## monoclinic Pt5RuGe2Si (space group Pm), (100) in-plane biaxial strain of +2%
r2SCAN results
N(E) within ~0.2 eV of E_F: 0.466 states/eV per atom